Computed values

## amorphous Si40O40N18C10H14 cell representing SiOCN with 11 at.% H, reaction Si-N + NH3 → Si-NH2 + H-N of one molecule with one Si-N bond, attack at Si bearing 1 O and 3 N, one 1.77 Å bond chosen as representative, leaving N attached to 3 Si with its other bonds 119° and 122° from it
rev-vdW-DF2 on r²SCAN+rVV10 geometries results
remark: the same calculation in r2SCAN+rVV10 missed its lab check on reaction energies; the glass is a bond-switching model
ΔE_r with respect to the isolated gas molecule and the empty glass host (exothermic if < 0): 1.18 eV

## a-HfO2 with a surface OH coverage of 6.7 per nm², reaction O-H* + PH2(tBu) → O-PH(tBu)* + H2 (PH2(tBu) = (tert-butyl)phosphine), supercell area of 1.19 nm²
r²SCAN+rVV10 results
remark: not checked against measurements; one patch of a glass that a learned potential made
annealed-surface reaction energy, separated reactants to separated products: -0.50 eV

## reaction H2* + Cl* → HCl* + H* on Mo(110) precovered with 8.9 Cl per nm², A = 1.12 nm²
optB88-vdW//rev-vdW-DF2 results
remark: not checked against measurements; the layer rearranges into a higher form than its reference, and a lower one may exist
reaction energy with each species adsorbed separately: 0.27 eV

## cyclo[C(CH2CH3)(SiH3)CHCHCHCH](ad) → C2H5C5H4(ad) + SiH3(ad) step on the Si termination of IrSi(011) (unit cell with b < a < c)
r²SCAN+rVV10//rev-vdW-DF2 results
remark: not checked against measurements
reaction energy with each species adsorbed separately: -1.32 eV

## amorphous SiO2 with 4.1 OH per nm², reaction Mo(cht)(CO)3 → Mo(cht)(CO)2* + CO (Mo(cht)(CO)3 = tricarbonyl(cycloheptatriene)molybdenum) at a full inhibitor layer of bis(dimethylamino)dimethylsilane (bound by SiMe2(NMe2)2 + H* → SiC4H12N* + C2H7N; 2.1 per nm²), less one molecule per cell,, 1.45 nm² cell
r²SCAN+rVV10 results
remark: not checked against measurements; one patch of a glass that a learned potential made; the reference layer relaxed to a lower form; the slab has a lower form
reaction energy from the separated reactants to the adsorbed products: 0.88 eV

## SiF4(a) → SiF3(a) + F(a) on the Ir(111) facet
r²SCAN+rVV10//rev-vdW-DF2 results
remark: not checked against measurements
reaction energy with each species adsorbed separately: 0.39 eV

## decomposition of adsorbed SiF2I to adsorbed SiFI and adsorbed F on the silicon-terminated (10-11) face of hexagonal MoSi2
optB88-vdW//rev-vdW-DF2 results
remark: not checked against measurements; the surface itself rearranges
reaction energy with each species adsorbed separately: -0.05 eV

## reaction Al(CH3CH(CH2)CH3)3* + TiCpCl3* → Al(CH3CH(CH2)CH3)3Cl* + TiCpCl2* on Al-terminated γ-TiAl(110)
rev-vdW-DF2 results
remark: this method puts whole depositions too far uphill
reaction energy with each species adsorbed separately: -1.06 eV